Simulation summary

crystal  space group  theory  theoretical energy gap [eV]
TaAgCs2S4  Fddd  PBE  2.59
IrTeBr  P3m1  HSE06  1.80
Ga2NaRbH4  P2_1/m  HSE06  1.71
SnY3Br5  C2/m  HSE06  0.58